Simulation summary

amorphous SiO2 surface with an OH density of 4.1 nm⁻² and chemisorbed O-Co(C5H5)* formed when cobaltocene reacts at O-H* and releases CpH, reaction Co(C5H5)* + H2 → CoH* + CpH, 1.45 nm² surface unit cell, gas-phase pressure of 10 Pa by transition-state theory on optB88-vdW//r2SCAN+rVV10 (remark: not checked against measurements; a spin crossing wasn't calculated; one patch of a glass that a learned potential made; the precursor's own reaction is doubtful; the product can fall back, so it assumes a further step that takes 1 s; the slab has a lower form) → log10 of the net rate per site in s⁻¹ at 150 °C, ignoring competing reactions -10.0, log10 of the net rate per site in s⁻¹ at 250 °C, ignoring competing reactions -10.3, log10 of the net rate per site in s⁻¹ at 350 °C, ignoring competing reactions -10.4, log10 of the net rate per site in s⁻¹ at 450 °C, ignoring competing reactions -8.6
a-HfO2 with an OH site density of 6.7 sites/nm², tetrakis(dimethylamido)hafnium adsorbed on a full inhibitor layer of butyl(dimethylamino)dimethylsilane (bound by SiMe2(nBu)(NMe2) + H* → SiC6H15* + C2H7N; 2.5 per nm²), 1.19 nm² supercell by transition-state theory on optB88-vdW//r2SCAN+rVV10 (remark: not checked against measurements; one patch of a glass that a learned potential made; with estimated vibrations) → log10(k_des/s⁻¹) for molecular desorption at 150 °C 7.6, log10(k_des/s⁻¹) for molecular desorption at 250 °C 9.8, log10(k_des/s⁻¹) for molecular desorption at 350 °C 11.3
TiN(100) (clean surface), reaction [C2H5S]* + Ru(EtCp)2 → EtCp* + [C2H5S]Ru(EtCp) (Ru(EtCp)2 = bis(ethylcyclopentadienyl)ruthenium) at a full inhibitor layer of diethyl sulfide (bound by Et2S → C2H5S* + C2H5*; 2.2 per nm²), 1.78 nm² surface unit cell, gas-phase pressure of 10 Pa by transition-state theory on optB88-vdW//r2SCAN+rVV10 (remark: not checked against measurements; an unconfirmed saddle; with estimated vibrations) → activation energy for reaction out of the adsorbed state from the Arrhenius equation at 250 °C 1.44 eV, log k (base 10, k in s⁻¹) for the surface reaction from the adsorbed state at 250 °C -0.4, log10(k_rev/s⁻¹) at 250 °C 12.6, log10 of the forward rate per site in s⁻¹ at 250 °C, ignoring the reverse reaction -5.2
Ru (0001), bare, reaction Ru(tmm)(CO)3 → Ru(tmm)(CO)2* + CO* (Ru(tmm)(CO)3 = tricarbonyl(trimethylenemethane)ruthenium) at a full inhibitor layer of octylphosphonic acid (bound by OctPO3H2 → PC8H18O3* + ½ H2; 5.7 per nm²), 1.57 nm² supercell by optB88-vdW//r2SCAN+rVV10 (remark: not checked against measurements; a surface atom is drawn up, over an unknown barrier; an inhibitor lifts off the surface, over an unknown barrier; includes a rearrangement of the surface; other bonds change too; the top may be a constrained point on the way into the layer) → ETS − E(separated reactants) 6.93 eV, ΔETS, inhibited minus uninhibited surface, each at its best site 10.08 eV